First-principles data

Within SevenNet-l3i5 (machine-learned potential), ordered HgGeP0.5As1.5 (C2, monoclinic) (ordered, space group C2, 42% unlike pairs) is found to have a transverse elastic wave velocity in the polycrystal of 1.681 km s⁻¹ and a Debye temperature from elastic constants of 190.7 K.

Within DFT (r2SCAN), SrCrFeP2 (I-4m2, tetragonal) is found to have a transverse elastic wave velocity in the polycrystal of 3.232 km s⁻¹ and a Debye temperature from elastic constants of 411.7 K.